Calculated properties

r2SCAN+rVV10 gives recoil-free γ-ray resonance absorption by antimony-121 in monoclinic TlSbCl4 (P21/c) an isomer shift at Sb nuclei (InSb standard) of -7.04 mm/s, a Sb quadrupole interaction eQV_zz of 9.24 mm/s, an electric field gradient V_zz at Sb of -21.1 ×10²¹ V/m² and a quadrupole asymmetry parameter for antimony of 0.13.
r2SCAN+rVV10 predicts that recoil-free γ-ray resonance absorption by antimony-121 in trigonal Y3Sb2As (P-3m1) has an isomer shift at Sb nuclei (InSb standard) of 1.45 mm/s, a Sb quadrupole interaction eQV_zz of -0.02 mm/s, an electric field gradient V_zz at Sb of 0.042 ×10²¹ V/m² and a quadrupole asymmetry parameter for antimony of 0.00.
r2SCAN+rVV10 gives recoil-free γ-ray resonance absorption by antimony-121 in cubic Rb3SbSe3 (P213) an isomer shift at Sb nuclei (InSb standard) of -2.64 mm/s, a Sb quadrupole interaction eQV_zz of 10.36 mm/s, an electric field gradient V_zz at Sb of -23.6 ×10²¹ V/m² and a quadrupole asymmetry parameter for antimony of 0.00.
r2SCAN predicts that recoil-free γ-ray resonance absorption by antimony-121 in trigonal CoRhSb2 (P-3m1) has an isomer shift at Sb nuclei (InSb standard) of 1.20 mm/s, a Sb quadrupole interaction eQV_zz of -3.87 mm/s, an electric field gradient V_zz at Sb of 8.82 ×10²¹ V/m² and a quadrupole asymmetry parameter for antimony of 0.02.
r2SCAN gives the 121Sb Mössbauer spectrum of Zn2MnSbO6 (P21/m) an isomer shift at Sb nuclei (InSb standard) of 7.54 mm/s, a Sb quadrupole interaction eQV_zz of -7.56 mm/s, an electric field gradient V_zz at Sb of 17.2 ×10²¹ V/m² and a quadrupole asymmetry parameter for antimony of 0.78.
r2SCAN+rVV10 predicts that recoil-free γ-ray resonance absorption by antimony-121 in hexagonal BaCuSb (P63/mmc) has an isomer shift at Sb nuclei (InSb standard) of 1.67 mm/s, a Sb quadrupole interaction eQV_zz of 4.17 mm/s, an electric field gradient V_zz at Sb of -9.50 ×10²¹ V/m² and a quadrupole asymmetry parameter for antimony of 0.00.
r2SCAN gives recoil-free γ-ray resonance absorption by antimony-121 in monoclinic Ti8Bi2Sb (C2/m) an isomer shift at Sb nuclei (InSb standard) of 2.69 mm/s, a Sb quadrupole interaction eQV_zz of 2.86 mm/s, an electric field gradient V_zz at Sb of 6.52 ×10²¹ V/m² and a quadrupole asymmetry parameter for antimony of 0.97.
r2SCAN gives recoil-free γ-ray resonance absorption by antimony-121 in half-Heusler DyPtSb an isomer shift at Sb nuclei (InSb standard) of 1.52 mm/s and a Sb quadrupole interaction eQV_zz of 0.00 mm/s.
r2SCAN predicts that recoil-free γ-ray resonance absorption by antimony-121 in monoclinic Co2SbTe3 (Pm) has an isomer shift at Sb nuclei (InSb standard) of -1.09 mm/s, a Sb quadrupole interaction eQV_zz of -12.83 mm/s, an electric field gradient V_zz at Sb of 29.3 ×10²¹ V/m² and a quadrupole asymmetry parameter for antimony of 0.08.
r2SCAN+rVV10 predicts that recoil-free γ-ray resonance absorption by antimony-121 in monoclinic SrSbF (P21/m) has an isomer shift at Sb nuclei (InSb standard) of -1.11 mm/s, a Sb quadrupole interaction eQV_zz of 20.42 mm/s, an electric field gradient V_zz at Sb of -46.6 ×10²¹ V/m² and a quadrupole asymmetry parameter for antimony of 0.10.
r2SCAN gives the 121Sb Mössbauer spectrum of Sc3C2Sb (P63/mmc) an isomer shift at Sb nuclei (InSb standard) of -1.43 mm/s, a Sb quadrupole interaction eQV_zz of 20.88 mm/s, an electric field gradient V_zz at Sb of -47.6 ×10²¹ V/m² and a quadrupole asymmetry parameter for antimony of 0.00.
r2SCAN gives recoil-free γ-ray resonance absorption by antimony-121 in tetragonal Mn2Pd9Sb (P4/mmm) an isomer shift at Sb nuclei (InSb standard) of 0.46 mm/s, a Sb quadrupole interaction eQV_zz of -0.35 mm/s, an electric field gradient V_zz at Sb of 0.80 ×10²¹ V/m² and a quadrupole asymmetry parameter for antimony of 0.00.
r2SCAN gives recoil-free γ-ray resonance absorption by antimony-121 in tetragonal BaNi2Sb2 (I4/mmm) an isomer shift at Sb nuclei (InSb standard) of 0.83 mm/s, a Sb quadrupole interaction eQV_zz of -8.61 mm/s, an electric field gradient V_zz at Sb of 19.6 ×10²¹ V/m² and a quadrupole asymmetry parameter for antimony of 0.00.
r2SCAN gives the 121Sb Mössbauer spectrum of In5Sb (Cmmm) an isomer shift at Sb nuclei (InSb standard) of -2.18 mm/s, a Sb quadrupole interaction eQV_zz of -7.27 mm/s, an electric field gradient V_zz at Sb of 16.6 ×10²¹ V/m² and a quadrupole asymmetry parameter for antimony of 0.54.
r2SCAN+rVV10 gives recoil-free γ-ray resonance absorption by antimony-121 in orthorhombic Y5Sn2Sb2 (Cmce) an isomer shift at Sb nuclei (InSb standard) of 1.54 mm/s, a Sb quadrupole interaction eQV_zz of 1.89 mm/s, an electric field gradient V_zz at Sb of -4.32 ×10²¹ V/m² and a quadrupole asymmetry parameter for antimony of 0.52.
r2SCAN+rVV10 gives the 121Sb Mössbauer spectrum of Ba2CdBiSb (Cmc21) an isomer shift at Sb nuclei (InSb standard) of 0.73 mm/s, a Sb quadrupole interaction eQV_zz of 8.34 mm/s, an electric field gradient V_zz at Sb of -19.0 ×10²¹ V/m² and a quadrupole asymmetry parameter for antimony of 0.69.
r2SCAN predicts that recoil-free γ-ray resonance absorption by antimony-121 in hexagonal Pd2HfSb (P63/mmc) has an isomer shift at Sb nuclei (InSb standard) of 2.41 mm/s and a Sb quadrupole interaction eQV_zz of 0.05 mm/s.
r2SCAN gives recoil-free γ-ray resonance absorption by antimony-121 in tetragonal ScNi5Sb (P4/mmm) an isomer shift at Sb nuclei (InSb standard) of 2.04 mm/s, a Sb quadrupole interaction eQV_zz of 0.88 mm/s, an electric field gradient V_zz at Sb of -2.00 ×10²¹ V/m² and a quadrupole asymmetry parameter for antimony of 0.00.
r2SCAN predicts that recoil-free γ-ray resonance absorption by antimony-121 in cubic Ru2Sb2O7 (Fd-3m) has an isomer shift at Sb nuclei (InSb standard) of -7.36 mm/s, a Sb quadrupole interaction eQV_zz of -2.82 mm/s, an electric field gradient V_zz at Sb of 6.42 ×10²¹ V/m² and a quadrupole asymmetry parameter for antimony of 0.00.
r2SCAN+rVV10 gives the 121Sb Mössbauer spectrum of MnSn2SbSe5 (Cmc21) an isomer shift at Sb nuclei (InSb standard) of -6.05 mm/s, a Sb quadrupole interaction eQV_zz of 3.58 mm/s, an electric field gradient V_zz at Sb of -8.17 ×10²¹ V/m² and a quadrupole asymmetry parameter for antimony of 0.14.
r2SCAN predicts that recoil-free γ-ray resonance absorption by antimony-121 in tetragonal Y2Ni2Sb (P4/mbm) has an isomer shift at Sb nuclei (InSb standard) of 1.86 mm/s, a Sb quadrupole interaction eQV_zz of 7.89 mm/s, an electric field gradient V_zz at Sb of -18.0 ×10²¹ V/m² and a quadrupole asymmetry parameter for antimony of 0.00.
r2SCAN gives recoil-free γ-ray resonance absorption by antimony-121 in rhombohedral Zr2SbS (R3m) an isomer shift at Sb nuclei (InSb standard) of 1.26 mm/s, a Sb quadrupole interaction eQV_zz of 1.95 mm/s, an electric field gradient V_zz at Sb of -4.46 ×10²¹ V/m² and a quadrupole asymmetry parameter for antimony of 0.00.
r2SCAN+rVV10 predicts that recoil-free γ-ray resonance absorption by antimony-121 in rhombohedral GaGeSb (R-3m) has an isomer shift at Sb nuclei (InSb standard) of 0.64 mm/s, a Sb quadrupole interaction eQV_zz of -9.08 mm/s, an electric field gradient V_zz at Sb of 20.7 ×10²¹ V/m² and a quadrupole asymmetry parameter for antimony of 0.00.
r2SCAN+rVV10 gives recoil-free γ-ray resonance absorption by antimony-121 in monoclinic SbTe3 (C2/m) an isomer shift at Sb nuclei (InSb standard) of -4.01 mm/s, a Sb quadrupole interaction eQV_zz of 0.24 mm/s, an electric field gradient V_zz at Sb of 0.54 ×10²¹ V/m² and a quadrupole asymmetry parameter for antimony of 0.98.